Calculated properties

compound & symmetry & system & method & remark & isotropic ¹¹B hyperfine coupling a [MHz] & axial ¹¹B hyperfine coupling b (A∥ = a + 2b) [MHz] & quadrupole coupling eQVzz/h of ¹¹B [MHz] & net spin on the atom (in its Voronoi cell) [electrons] \\
\hline
h-boron nitride & P6$_{3}$/mmc & B–N defect pair (B$_\text{N}$–N$_\text{B}$), at the measured lattice, charge -1, spin 1/2, about C1 symmetry, nucleus: B with 2 N at 1.38 to 1.47 Å and 1 B at 1.60 Å, 1.6 Å from the atom with the most spin & DD-PBE0 on HSE06 geometries & this charge is never the stable one & -5.05 & 16.6 & 2.71 & 0.259 \\